Computed values

1. 3C-silicon carbide, copper at an interstitial site (Cu_i), q = +1: DFT-PBEsol distance from Cu to C (the 4 nearest C) 1.96 Å, stretching force constant between Cu and C (the 4 nearest C) 9.4 eV/Å², distance from Cu to Si (the 6 nearest Si) 2.30 Å, stretching force constant between Cu and Si (the 6 nearest Si) 5.8 eV/Å²